DFT results

formula & symmetry & theory & interlayer distance in the bulk crystal [Å] & d$_{min}$ (interlayer, atom to atom) [Å] \\
\hline
GeS$_2$ (germanium disulfide) & P2$_1$/c & r²SCAN+rVV10 & 5.72 & 3.46 \\
CoNbTe$_2$ & P2$_1$/c & r²SCAN+rVV10 & 7.35 & 3.86 \\
NbS$_3$ (niobium trisulfide) & P2$_1$/m & r²SCAN+rVV10 & 8.85 & 3.64 \\
NbNiTe5 & Cmcm & r²SCAN+rVV10 & 6.69 & 3.91 \\
Te$_3$V & Cmcm & r²SCAN+rVV10 & 6.76 & 3.98 \\
BiNiZr & Cmcm & r²SCAN+rVV10 & 9.96 & 4.07 \\
C$_{14}$H$_9$CuNO$_5$ & P2$_1$ & r²SCAN+rVV10 & 7.97 & 2.14 \\
Ca$_2$Cu$_2$Sr & Cmc2$_1$ & r²SCAN+rVV10 & 11.21 & 4.06 \\
AgSnP2Se6 & C2 & r²SCAN+rVV10 & 6.75 & 3.83 \\
F$_2$ORe & C2/m & r²SCAN+rVV10 & 5.40 & 2.83 \\
FeNbS$_5$ & P2$_1$/m & r²SCAN+rVV10 & 7.78 & 3.18 \\